Simulation summary

* Al1 Cs1 S3 Zn1 (Amm2): GGA-PBEsol volumetric mass density 3.70 g/cm3
* r-BS (R-3m): r2SCAN+rVV10 volumetric mass density 2.59 g/cm3, cohesion energy 5.18 eV per atom
* Cs1 Cu1 Na2 O2 (I4/mmm): r2SCAN+rVV10 volumetric mass density 4.39 g/cm3, formation energy ΔE_cp relative to the most competing phases -8 meV/atom, cohesion energy 3.39 eV per atom
* beta-cuprous iodide (P-3m1): r2SCAN+rVV10 volumetric mass density 6.02 g/cm3, cohesion energy 2.95 eV per atom [measured: CuI (F-43m): cohesive energy 2.66 eV per atom (heats of formation); CuI (marshite, F-43m): density 5.71 g/cm³ (X-ray density)]
* Mg3P2 (P-3m1): r2SCAN+rVV10 volumetric mass density 2.32 g/cm3, formation energy ΔE_cp relative to the most competing phases 28 meV/atom, cohesion energy 3.29 eV per atom [measured: Mg3P2 (Ia-3): density 2.055 g/cm³]
* Ge1 Ni3 Te2 (P63/mmc): GGA-PBEsol volumetric mass density 7.88 g/cm3, Fermi-level density of states 0.64 per eV per atom [measured: density 7.89 g/cm³ (hexagonal, X-ray density)]
* B1 Cs3 P2 (C2/c): r2SCAN+rVV10 volumetric mass density 3.62 g/cm3, formation energy ΔE_cp relative to the most competing phases -128 meV/atom, cohesion energy 3.21 eV per atom [measured: B1 Cs3 P2 (phase not stated): density 3.548 g/cm³ (single crystal, calculated from X-ray cell)]
* orthorhombic distrontium germanide: r2SCAN+rVV10 volumetric mass density 4.14 g/cm3, formation energy ΔE_cp relative to the most competing phases -64 meV/atom, cohesion energy 3.31 eV per atom
* Sb2O3 (Pmn21): r2SCAN+rVV10 volumetric mass density 5.55 g/cm3, formation energy ΔE_cp relative to the most competing phases 24 meV/atom, cohesion energy 4.25 eV per atom [measured: Sb2O3 (phase not stated): density 5.67 g/cm³ (printed as specific gravity), cohesive energy 4.14 eV per atom (heats of formation)]
* Ag1 Cd1 N3 O6 (R3): r²SCAN volumetric mass density 2.74 g/cm3, formation energy ΔE_cp relative to the most competing phases 171 meV/atom, cohesion energy 3.52 eV per atom
* Bi2 Na1 S4 Tl1 (P2/m): r2SCAN+rVV10 volumetric mass density 6.33 g/cm3, formation energy ΔE_cp relative to the most competing phases 21 meV/atom, cohesion energy 3.29 eV per atom
* Ca1 Cs2 F4 (I4/mmm): r2SCAN+rVV10 volumetric mass density 4.33 g/cm3, formation energy ΔE_cp relative to the most competing phases -1 meV/atom, cohesion energy 4.59 eV per atom
* Ge1 N3 Ta1 (Cc): r²SCAN volumetric mass density 6.04 g/cm3, formation energy ΔE_cp relative to the most competing phases 248 meV/atom, cohesion energy 5.75 eV per atom
* As1 K1 Se2 (P-1): r2SCAN+rVV10 volumetric mass density 3.73 g/cm3, formation energy ΔE_cp relative to the most competing phases 28 meV/atom, cohesion energy 3.03 eV per atom
* O7 Sn2 Ta2 (I41md): r²SCAN volumetric mass density 7.76 g/cm3, formation energy ΔE_cp relative to the most competing phases 103 meV/atom, cohesion energy 6.24 eV per atom [measured: O7 Sn2 Ta2 (sukulaite, Fd-3m): density 8.33 g/cm³ (synthetic)]
* karrooite (MgTi2O5) (Cmcm): r2SCAN+rVV10 volumetric mass density 3.68 g/cm3, formation energy ΔE_cp relative to the most competing phases 8 meV/atom, cohesion energy 6.55 eV per atom [measured: density 3.58 g/cm³]
* Ca1 H2 Mg1 Pb4 (P4mm): r²SCAN volumetric mass density 8.26 g/cm3, formation energy ΔE_cp relative to the most competing phases 92 meV/atom, cohesion energy 2.68 eV per atom, Fermi-level density of states 0.37 per eV per atom
* Lu4Se3S (Pm-3m): r²SCAN volumetric mass density 9.41 g/cm3, formation energy ΔE_cp relative to the most competing phases 59 meV/atom, cohesion energy 5.30 eV per atom, Fermi-level density of states 0.45 per eV per atom
* monoclinic barium bismuth oxide (C2/m): r2SCAN+rVV10 volumetric mass density 7.99 g/cm3, cohesion energy 4.74 eV per atom [measured: BaBiO3 (orthorhombic): density 7.88 g/cm³]
* B1 Cl2 K1 O3 Zn2 (R32): r²SCAN volumetric mass density 2.67 g/cm3, formation energy ΔE_cp relative to the most competing phases -13 meV/atom, cohesion energy 4.39 eV per atom
* Li2 Pt5 Sc2 Zr2 (I4/mmm): r²SCAN volumetric mass density 11.01 g/cm3, formation energy ΔE_cp relative to the most competing phases 57 meV/atom, cohesion energy 5.65 eV per atom, Fermi-level density of states 0.50 per eV per atom
* Li2 S2 Y1 (P63/mmc): r2SCAN+rVV10 volumetric mass density 3.15 g/cm3, formation energy ΔE_cp relative to the most competing phases 61 meV/atom, cohesion energy 4.52 eV per atom, Fermi-level density of states 0.14 per eV per atom
* ScICl4 (C2/c): r2SCAN+rVV10 volumetric mass density 2.89 g/cm3, formation energy ΔE_cp relative to the most competing phases 41 meV/atom, cohesion energy 3.54 eV per atom
* Mo3 Ra1 Te3 (P63/m): r2SCAN+rVV10 volumetric mass density 7.92 g/cm3, formation energy ΔE_cp relative to the most competing phases 48 meV/atom, cohesion energy 4.58 eV per atom